{"compound": "strontium aluminum silicide Sr₃Al₃Si₂", "space_group": "Cmcm, orthorhombic", "method": "r2SCAN", "calculated density [g cm⁻³]": 3.10, "energy relative to competing phases [meV atom⁻¹]": 45, "E_coh per atom [eV atom⁻¹]": 3.59, "total DOS at the Fermi energy [per eV per atom]": 0.35}
{"compound": "Cu2CdSiSeS3", "space_group": "Pmn21", "method": "r2SCAN", "calculated density [g cm⁻³]": 4.63, "energy relative to competing phases [meV atom⁻¹]": 17, "E_coh per atom [eV atom⁻¹]": 3.70}
{"compound": "Ni8GaAs2", "space_group": "Immm", "method": "PBEsol", "calculated density [g cm⁻³]": 9.04, "energy relative to competing phases [meV atom⁻¹]": 31, "total DOS at the Fermi energy [per eV per atom]": 0.51}
{"compound": "ZrTiIr", "space_group": "Pnma", "method": "r2SCAN", "calculated density [g cm⁻³]": 9.98, "energy relative to competing phases [meV atom⁻¹]": 24, "E_coh per atom [eV atom⁻¹]": 6.65, "total DOS at the Fermi energy [per eV per atom]": 0.75}
{"compound": "hafnium titanium oxide Hf₇TiO₁₆", "space_group": "F4̄3m, cubic", "system": "no spin", "method": "r2SCAN0", "calculated density [g cm⁻³]": 10.03}
{"compound": "rubidium barium chromium fluoride RbBa₂Cr₂F₁₁", "space_group": "I4/mmm, tetragonal", "method": "r2SCAN+U", "calculated density [g cm⁻³]": 4.17, "energy relative to competing phases [meV atom⁻¹]": 1}
{"compound": "SrGe₄O₉", "space_group": "P321, trigonal", "method": "r2SCAN", "calculated density [g cm⁻³]": 4.87, "E_coh per atom [eV atom⁻¹]": 5.14}
{"compound": "Zn₁₆TcSi₁₅O₄₈", "space_group": "P1, triclinic", "method": "r2SCAN", "calculated density [g cm⁻³]": 4.37, "energy relative to competing phases [meV atom⁻¹]": 57, "E_coh per atom [eV atom⁻¹]": 5.33}
{"compound": "SrHgPb intermetallic", "space_group": "P6₃mc, hexagonal", "method": "r2SCAN+rVV10", "calculated density [g cm⁻³]": 9.22, "energy relative to competing phases [meV atom⁻¹]": -40, "E_coh per atom [eV atom⁻¹]": 2.53, "total DOS at the Fermi energy [per eV per atom]": 0.11}
{"compound": "GeV₂O₆", "space_group": "P1̄, triclinic", "method": "r2SCAN+U", "calculated density [g cm⁻³]": 4.83, "energy relative to competing phases [meV atom⁻¹]": 61}
{"compound": "rubidium copper fluoride RbCuF₄", "space_group": "I4/mcm, tetragonal", "method": "r2SCAN+U", "calculated density [g cm⁻³]": 3.65, "energy relative to competing phases [meV atom⁻¹]": 63}
{"compound": "chalcopyrite AgAlSe2", "space_group": "I-42d", "method": "r2SCAN", "calculated density [g cm⁻³]": 4.95, "energy relative to competing phases [meV atom⁻¹]": -50, "E_coh per atom [eV atom⁻¹]": 3.62, "experiment": "density 5.07 g/cm³ (chalcopyrite, X-ray)"}
{"compound": "silver bismuth sulfide AgBiS", "space_group": "Pnma, orthorhombic", "method": "r2SCAN+rVV10", "calculated density [g cm⁻³]": 6.99, "energy relative to competing phases [meV atom⁻¹]": 175, "E_coh per atom [eV atom⁻¹]": 3.01}
{"compound": "neodymium gallium telluride NdGaTe₂", "space_group": "Pmc2₁, orthorhombic", "method": "r2SCAN+rVV10", "calculated density [g cm⁻³]": 6.51, "energy relative to competing phases [meV atom⁻¹]": 64, "total DOS at the Fermi energy [per eV per atom]": 0.15}
{"compound": "Th₂C₂Te", "space_group": "C2/m, monoclinic", "method": "HSE06", "calculated density [g cm⁻³]": 9.42, "energy relative to competing phases [meV atom⁻¹]": 6}
{"compound": "magnesium platinum boride Mg₂Pt₃B", "space_group": "P4₃32, cubic", "system": "no spin", "method": "r2SCAN", "calculated density [g cm⁻³]": 12.68, "E_coh per atom [eV atom⁻¹]": 5.10, "total DOS at the Fermi energy [per eV per atom]": 0.215}
{"compound": "bismuth molybdenum oxide Bi₂MoO₆", "space_group": "Cmce, orthorhombic", "method": "r2SCAN", "calculated density [g cm⁻³]": 8.41, "energy relative to competing phases [meV atom⁻¹]": 59, "E_coh per atom [eV atom⁻¹]": 4.71, "experiment": "Bi2MoO6 (koechlinite, Pca21): density 8.281 g/cm³ (X-ray density)"}
{"compound": "Zr2Fe3Ir", "space_group": "P63/mmc", "method": "r2SCAN", "calculated density [g cm⁻³]": 9.87, "energy relative to competing phases [meV atom⁻¹]": 25, "E_coh per atom [eV atom⁻¹]": 5.82, "total DOS at the Fermi energy [per eV per atom]": 0.64}
{"compound": "Y4RhAl", "space_group": "F-43m", "method": "r2SCAN", "calculated density [g cm⁻³]": 5.22, "energy relative to competing phases [meV atom⁻¹]": -9, "E_coh per atom [eV atom⁻¹]": 4.78, "total DOS at the Fermi energy [per eV per atom]": 0.61}
{"compound": "barium lanthanum gallium oxide BaLaGa₃O₇", "space_group": "Cmm2, orthorhombic", "method": "r2SCAN", "calculated density [g cm⁻³]": 5.47, "energy relative to competing phases [meV atom⁻¹]": -7, "E_coh per atom [eV atom⁻¹]": 5.51}
{"compound": "Hf2AuAl3", "space_group": "R-3m", "method": "r2SCAN", "calculated density [g cm⁻³]": 10.23, "energy relative to competing phases [meV atom⁻¹]": -22, "E_coh per atom [eV atom⁻¹]": 5.10, "total DOS at the Fermi energy [per eV per atom]": 0.44}
{"compound": "Sr₃B₂S₆", "space_group": "C2/c, monoclinic", "method": "r2SCAN", "calculated density [g cm⁻³]": 3.07, "energy relative to competing phases [meV atom⁻¹]": -17, "E_coh per atom [eV atom⁻¹]": 4.84}
{"compound": "SrSe2S", "space_group": "P-421m", "method": "r2SCAN+rVV10", "calculated density [g cm⁻³]": 4.62, "energy relative to competing phases [meV atom⁻¹]": 109, "E_coh per atom [eV atom⁻¹]": 3.73}
{"compound": "ScZr2Bi", "space_group": "Cmcm", "method": "PBEsol", "calculated density [g cm⁻³]": 7.72, "energy relative to competing phases [meV atom⁻¹]": -19, "total DOS at the Fermi energy [per eV per atom]": 0.90}